gaseous SiF3(NH2) (name: aminotrifluorosilane) was studied in ωB97M-V without VV10//ωB97X-D3(BJ) (remark: not checked against measurements), where its orientationally averaged static electronic polarizability equals 4.69 Å^3.

the gas-phase dissociative ionization e⁻ + iBu → Me2C=CH2⁺ + H + 2 e⁻ (parent molecule: isobutyl radical) was studied in CCSD(T)//ωB97X-D3(BJ) (remark: not checked against measurements), where its E$_{th}$ (thermochemical, 0 K) equals 10.45 eV.

I on Se's site in free-standing monolayer 1T-PtSe2 was studied in rev-vdW-DF2 (remark: a lower bound, as the guest's own compounds aren't counted; not checked against measurements), where its neutral defect formation energy under Pt-rich conditions, with μ_I referenced to solid I equals 0.61 eV and its neutral defect formation energy under Se-rich conditions, with μ_I referenced to solid I equals 1.05 eV.

Within RPBE on r²SCAN geometries, an extra Ir atom in amorphous Pd78Cu6Si16 (relaxed from the largest voids, mean over sites) (remark: not checked against measurements; a learned potential made the glass) is found to have a solution energy relative to bulk Ir of 1.08 eV and an E$_{sol}$ at the TS of the minimum-barrier hop (vs. bulk Ir) of 1.97 eV.

Within ωB97X-D3(BJ), gaseous GeF4(py)⁺ (doublet, in loosely held pieces, cation of: tetrafluoro(pyridine)germanium) is found to have a ZPE of 2.682 eV.

An O atom (neighbours Ga at 1.77 Å (which has 4 O), Zn at 2.01 Å (5 O), In at 2.06 Å (6 O)) in amorphous indium gallium zinc oxide with an atomic ratio of In:Ga:Zn = 1:2:1 (melt-quench model no. 4, without defects, 1 eV smearing, energy calibration from the experimental ZnO peak position) was studied in r²SCAN with half a core hole (remark: not checked against measurements; a learned potential made the glass), where its O K-edge absorption intensity at the top of peak 1 of 4 (as a cross section) equals 0.98 Mb, its O K-edge XANES peak height (absolute cross section, 2nd of 4 peaks) equals 0.94 Mb, its σ$_{abs}$ at the 3rd of 4 O K-edge peaks equals 0.67 Mb and its photoabsorption cross-section σ at O K-edge peak 4 of 4 equals 0.47 Mb.

Within r²SCAN+rVV10//rev-vdW-DF2, the reaction CH2NH* → CHNH* + H* on Al-terminated Al3Ti(110) (remark: the same calculation in rev-vdW-DF2 missed its lab check) is found to have an activation energy from the adsorbed reactant of 0.64 eV and an E$_{a}$,app (from the gas-phase reactant) of -1.03 eV.

Mo adatom at a close-packed Rh(100) step was studied in r²SCAN+rVV10 (remark: this method missed its lab check on metal adatoms; the program warned about an electronic state; the slab's magnetism may be an artefact), where its step-foot adsorption energy, E$_{ads}$ = E(slab+atom) − E(slab) − E(atom) equals -5.930 eV.

the sublimation 1/2 Ga2(C7H17N2)2H4(s) → GaC7H19N2(g) (C7H17N2 has SMILES CN(C)CC(C)(C)C[NH-]) (molecular crystal, SG P21/c, 2 f.u./primitive cell) was studied in PBE0-D4//rev-vdW-DF2 (remark: the same calculation in rev-vdW-DF2 missed its lab check on differences between like compounds), where its sublimation energy at 0 K without ZPE equals 119.0 kJ/mol and its latent heat of sublimation at 298 K, estimated by subtracting 2RT from the static energy equals 114.1 kJ/mol.

An O atom (bonded to 1 H at 0.97 Å, 1 Si at 1.74 Å and 1 Al at 1.82 Å; bonded to the added H; 1.2 Å into the amorphous SiO2 from the interface) at interstitial H (charge +1; 1.9 Å into the amorphous SiO2 from the interface) in a stack of amorphous Al2O3 on amorphous SiO2 was studied in r²SCAN ΔSCF on HSE06 geometries (remark: atoms' shifts narrowly missed their lab check; one small model of the interface), where its ΔE$_{B}$(O 1s) relative to the same atom in the defect-free system equals 4.08 eV.

wurtzite Al$_{0.83}$Sc$_{0.17}$N with charge-compensating vacancies on 4.17% of cation sites and 4.17% of N sites (cell and ions relaxed to zero stress, single Al$_{38}$Sc$_{8}$N$_{46}$ SQS cell) was studied in HSE06, where its longitudinal sound velocity v$_{33}$^D equals 8.92 km/s.

Within r²SCAN+rVV10, polar orthorhombic (Pca21) ZrO2 with Ti on 12.5% of the cation sites ((001) film at -2% biaxial strain, one quasi-random Zr28Ti4O64 cell, single domain, axis 1 the long one and 3 along the polarization as counted from fluorite) is found to have a clamped-ion term e33^(0) of 0.70 C m⁻², an ionic contribution to the piezoelectric coefficient e33 of -1.86 C m⁻² and a C33 at fixed internal atomic coordinates of 436 GPa.

gaseous GeMe3(OPh) (name: trimethyl(phenoxy)germane) was studied in r²SCAN-D4//ωB97X-D3(BJ) (remark: not checked against measurements; the ion is at best metastable), where its AEA equals -0.39 eV and its anion vertical electron detachment energy (VEDE) equals 2.04 eV.

the gas-phase reaction HfCl4(NCMe) → HfCl4 + MeCN (NCMe: acetonitrile) was studied in ωB97M-V//PBE0-D3(BJ) (remark: not checked against measurements), where its reaction enthalpy for bond cleavage at 298 K equals 68.0 kJ/mol, its reaction Gibbs free energy at 298 K and 1 bar equals 28 kJ/mol, its reaction Gibbs free energy at 500 K and 1 bar equals -2 kJ/mol and its reaction Gibbs free energy at 700 K and 1 bar equals -31 kJ/mol.

Within r²SCAN + T-matrix and Boltzmann transport, O in an interstitial position in AlN (q = -2, without phonon-carrier scattering, orientational average) (remark: this method missed its lab check on dopants that give free carriers; the defect's scattering is probably a little low) is found to have a defect concentration n$_{d}$ that lowers κ$_{L}$ by 10% at 300 K of 2.9e+18 per cm³ and a defect concentration n$_{d}$ that lowers κ$_{L}$ by 50% at 300 K of 4.1e+19 per cm³.

An O atom (bonded to H and C; accepting an H bond from O, donating an H bond to O) of intact adsorbed acetylacetone (enol) on OH-terminated amorphous Al$_{2}$O$_{3}$ (7.2 OH nm⁻²) (surface coverage 0.90 nm⁻²) was studied in HSE06 ΔSCF on r²SCAN+rVV10 geometries (remark: one small patch, and a learned potential made the glass; the surface is metastable, as it has a lower form), where its BE(O 1s) relative to E$_{vac}$ of the surface prior to adsorption (single-line experimental calibration) equals 539.32 eV and its XPS chemical shift of O 1s from the substrate component equals 3.33 eV.

HBr adsorbed on Si-terminated C49-TiSi2(021) (axes a < c < b) was studied in detailed balance with unit sticking on r²SCAN+rVV10//rev-vdW-DF2 (remark: the same calculation in rev-vdW-DF2 missed its lab check on binding energies; some starts fell apart, so it may be short-lived), where its lg(k$_{des}$/s⁻¹) at T = 200 °C equals 11.9, its lg(k$_{des}$/s⁻¹) at T = 300 °C equals 12.3 and its lg(k$_{des}$/s⁻¹) at T = 400 °C equals 12.6.

Within r2SCAN, one additional H atom incorporated in an amorphous Ru$_{50}$Ta$_{50}$ matrix (individual cell, minimum-energy site, local environment: Ta at 1.95, 1.98, 1.99, 2.03 Å) (remark: a learned potential made the glass) is found to have a lowest of the three normal-mode frequencies of hydrogen in a rigid host of 1086 cm-1, a median of the three hydrogen vibration frequencies in the frozen-host approximation of 1189 cm-1 and a frequency of the highest of three localized H vibrations with the host held fixed of 1295 cm-1.

the reactant complex of the gas-phase oxidative addition MoCp(CO)(NO) + H2O → MoHCp(OH)(CO)(NO) (singlet spin state) was studied in ωB97M-V//ωB97X-D3(BJ) (ωB97X-V for some structures) (remark: not checked against measurements), where its 298 K enthalpy referenced to the isolated reactants equals -94.6 kJ/mol.

gaseous Sn(NCO)4⁺ (doublet, cation of: tetrakis(isocyanato)tin) was studied in ωB97X-D3(BJ), where its shortest Sn–N bond length (central atom to ligand) equals 1.934 angstrom, its longest center-to-ligand Sn–N distance equals 2.207 angstrom, its N-Sn-N bond angle (min.) equals 94 ° and its largest angle subtended at Sn by two N atoms equals 119 °.

Within r²SCAN+rVV10, atomic H adsorbed on TiN(111), with a full layer of O in the places of the next N, and H on one O in three (coverage 1.08 per nm², reacted: H2 (with H from the surface, unbound)) (remark: not checked against measurements; an idealized termination; other products may be lower) is found to have an adsorption energy of the reacted state relative to the gas-phase molecule (negative if exothermic) of -2.60 eV.

gaseous GeCl2(C2H4) (name: dichloro(ethylene)germanium) was studied in ωB97M-V//ωB97X-D3(BJ), where its Cl 3p AO contribution to the ionized MO (vertical ionization) equals 41 %, its Ge 4s AO contribution to the ionized MO (vertical ionization) equals 27 %, its Ge 4p AO contribution to the ionized MO (vertical ionization) equals 18 %, its C 2p AO contribution to the ionized MO (vertical ionization) equals 12 % and its root-mean-square (RMS) radius of the orbital from which the electron is removed in vertical ionization equals 2.1 angstrom.

Within RPBE//rev-vdW-DF2, the elementary step CHCHCHCHCH* + * → CHCHCHCHC* + H* on Ru(0001) (remark: not checked against measurements) is found to have a Δ$_{r}$E for separately adsorbed species of -0.47 eV.

a free-standing (001) film of 6 cation layers cut from brookite (Pbca) TiO2 (indexed on a 9.2 × 5.4 × 5.1 Å cell, with 2 HF taken up on each face per 50 Å² cell) was studied in r²SCAN+rVV10 (remark: not checked against measurements), where its effective co-ordination number of cation layer 1, counting inwards from each face and averaging the two equals 4.8, its effective co-ordination number of cation layer 2, counting inwards from each face and averaging the two equals 5.7 and its effective co-ordination number of cation layer 3, counting inwards from each face and averaging the two equals 5.7.

wurtzite AlN carrying Ti on the cation sublattice at 2.08% site occupancy and C on the anion sublattice at 2.08% site occupancy (cell and ions relaxed to zero stress, single Al$_{47}$TiCN$_{47}$ SQS cell) was studied in PBEsol, where its ε$_{⊥}$^S (static, E ⊥ c) equals 8.44 and its static relative permittivity ε$_{r}$ along c at constant strain equals 10.28.

Ge-substituted Cu(111) (one host atom replaced in the top layer) was studied in RPBE on rescaled rev-vdW-DF2 geometries (remark: the same calculation in rev-vdW-DF2 missed its lab check on pure metals), where its formation energy of substitutional Ge on the Cu site (referenced to the elemental solids) equals -0.55 eV and its solute segregation energy (zero at the corresponding site 4.1 Å deep, negative where this site is more stable) equals -0.57 eV.

the gas-phase dissociative ionization e⁻ + TiCl2Br → TiClBr + Cl⁺ + 2 e⁻ was studied in B2GP-PLYP-D3(BJ)//ωB97X-D3(BJ) (remark: not checked against measurements), where its E$_{th}$ (thermochemical, 0 K) equals 17.34 eV.

Zn on Ga's site next to a vacancy of O in InGaZnO4 (P2/m) (Ga and Zn ordered in rows, charge +1, on the O site with 2 Ga at 1.88 to 2.15 Å and 2 Zn at 1.97 Å, atom: Zn with 4 O at 1.92 to 2.13 Å, 2.2 Å from the defect) was studied in PBEsol ΔSCF on r²SCAN geometries (remark: such values missed their lab check, which had only other elements), where its Zn 2p core-level binding energy shift from the defect-free crystal equals 1.08 eV.

Within RPBE//rev-vdW-DF2, hydrogen transfer from CHNH$_{2}$* to the Sc/Si-terminated ScSi(010) surface (c < a < b axis convention) to give CNH$_{2}$* and H* (remark: the program warned about an electronic state) is found to have an activation energy from the adsorbed reactant of 1.04 eV.

Si–N bond cleavage by H$_{3}$PO$_{4}$ together with H$_{3}$O⁺ in the silicon nitride cluster model Si(NH$_{2}$)$_{2}$F-NHSiH$_{3}$ in aqueous solution (with 3 extra water molecules treated explicitly, 1 mol L⁻¹ preassembled etchant, via an associative pathway) was studied in ωB97M-V/SMD//B3LYP-D4 (remark: this method missed its lab check; probably overstates the barrier, as another protonated group would leave first; ωB97M-V's Si-N barriers are far below those from measured etch rates), where its gas-phase electronic contribution to ΔG‡ at 25 °C equals 40.4 kJ/mol, its implicit solvation contribution to the free energy barrier at 25 °C equals 16.8 kJ/mol, its ΔZPE term of the free-energy barrier ΔG‡ at 25 °C equals -9.4 kJ/mol, its thermal enthalpy term in the activation free energy at 25 °C equals 1.1 kJ/mol and its entropic contribution (−TΔS‡) to the Gibbs free energy of activation at 25 °C equals -3.2 kJ/mol.

The initial uptake of tetrakis(dimethylamido)molybdenum with no inhibitor on bare Mo(110) surface relative to amorphous TiO$_{2}$ with 4.1 OH nm⁻² (p$_{precursor}$ = 10 Pa) was studied in transition-state theory on r²SCAN+rVV10 (no better than guessing on published processes) (remark: this method missed its lab check on sticking probabilities; first steps on ideal surfaces, not a film's selectivity; one patch of a glass that a learned potential made; this approach missed its lab check on selectivity; uptake on Mo(110) may be too high; uptake on TiO2 may be too high), where its log10 of the relative uptake rate on Mo(110) versus TiO$_{2}$ at 150 °C equals 0.0, its log10 of the relative uptake rate on Mo(110) versus TiO$_{2}$ at 250 °C equals 0.0 and its log10 of the relative uptake rate on Mo(110) versus TiO$_{2}$ at 350 °C equals 0.0.

Within B2GP-PLYP-D3(BJ)//ωB97X-D3(BJ), the gas-phase dissociative ionization e⁻ + Ti(OiPr) → Ti⁺ + OiPr + 2 e⁻ (remark: not checked against measurements; a ground state's spin is unsure) is found to have an E$_{th}$ (thermochemical, 0 K) of 10.76 eV.